Calculations on a S–Ti defect pair (SN–TiAl) in wurtzite aluminum nitride in P6_3mc, #186 (charge +1, spin 1/2, about Cs symmetry, nucleus: Al with 3 N at 1.85 to 1.86 Å and 1 S at 2.21 Å, 3.79 Å from the atom with the most spin, mean of 2 alike) with r2SCAN on HSE06 geometries (remark: the isotropic part lacks core polarization) yield an isotropic ²⁷Al hyperfine coupling a of 12.9 MHz and an axial ²⁷Al hyperfine coupling b (A∥ = a + 2b) of 1.47 MHz.